Crystal; Space group; System; Functional; Remark; Result
GaInPSb; No. 25; -; MACE-MPA-0 (machine-learned potential); -; V/N 28.0 Å^3/atom
Pb3La; No. 221; -; LDA; -; "Poisson's ratio ν_H in the Hill approximation 0.317; longitudinal sound velocity v_l (polycrystalline) 2.872 km s⁻¹; S-wave velocity of the polycrystalline material 1.487 km s⁻¹; Θ_D (elastic) 163.0 K"
TiNbSr2O6; No. 123; at p = 4 GPa; optB86b-vdW; -; DOS near E_F (about ±0.2 eV) 0.188 states/eV per atom
ordered ZnSe0.5Te0.5; No. 166; -; optB86b-vdW; -; "DOS near E_F (about ±0.2 eV) 0.315 states/eV per atom; mean carrier speed at the Fermi energy 6.243 10⁵ m/s"
MnBa2F6; No. 64; -; PBE+U; -; maximum site-projected spin moment 4.660 μB
In3GaAs3Bi; Amm2; -; GGA-PBEsol; -; "density 6.054 g/cm3; avg. NN distance r_NN 2.627 Å; unit-cell parameter a 4.294 Å; b 8.719 Å; length of lattice vector c 12.42 Å; mean distance d_avg of the 4 nearest atoms from the Bi site 2.810 Å"
ordered InAs0.5Sb0.5; No. 156; -; PBE+D3; -; V/N 32.5 Å^3/atom
HfN; P63/mmc; -; GGA-PBEsol; -; lowest zone-center optical phonon frequency (negative if imaginary) 140.2 cm^-1
ordered Ta0.5Nb0.5C; No. 174; -; SevenNet-0 (machine-learned potential); without LO-TO splitting; maximum zone-center phonon frequency (no LO-TO splitting) 736 cm^-1
Ga2In4P3Sb3; No. 156; -; GGA-PBEsol; -; E_form -0.06 eV atom⁻¹
ordered TaS0.75Se1.25; No. 6; under biaxial strain of -1% in the (001) plane; PBE+D3(BJ); -; "energy relative to the unstrained structure 3.500 meV atom⁻¹; mean biaxial stress (tension positive) -2.360 GPa"
Ag3As; No. 25; -; LDA; doubtful; mean carrier speed at the Fermi energy 7.729 10⁵ m/s
MoCrN2; No. 164; -; MACE-MPA-0 (machine-learned potential); without LO-TO splitting; maximum zone-center phonon frequency (no LO-TO splitting) 593 cm^-1
Sn2LaNbO6; C2/m; -; GGA-PBE; -; E_form -2.25 eV atom⁻¹
Cd2AsI; No. 187; at p = 2 GPa; r²SCAN; -; volumetric strain -4.041 %
PtFeMn; No. 156; -; GGA-PBEsol; not the ground state; E_form 0.08 eV atom⁻¹
NiCo3SiGe; No. 6; -; PET-OMat-S (machine-learned potential); -; V/N 11.2 Å^3/atom
HfTi3Si2Ge2; Pm; -; GGA-PBEsol; -; V/N 15.7 Å^3/atom
WTaSe4; No. 187; -; LDA; doubtful: it includes the strain energy of another functional's geometry; E_form -0.70 eV atom⁻¹
Fe3AlH; Pm-3m; -; LDA; -; V/N 9.3 Å^3/atom
Al2Zr4CN; No. 149; -; WC; -; DOS near E_F (about ±0.4 eV) 0.362 states/eV per atom
YAlSe3; Imma; -; PBE0@PBE; -; calculated minimum direct energy gap 2.076 eV
Ag3Au; No. 65; +3% strain along the [001] axis, no transverse cell relaxation; LDA; doubtful; mean carrier speed at the Fermi energy 10.95 10⁵ m/s
Zn3Hf; No. 221; -; LDA; -; "DOS near E_F (about ±0.2 eV) 0.574 states/eV per atom; mean carrier speed at the Fermi energy 4.791 10⁵ m/s; G_H 61.24 GPa; Young's modulus E in the Hill approximation 159.3 GPa; C11 171.8 GPa; C12 113.6 GPa"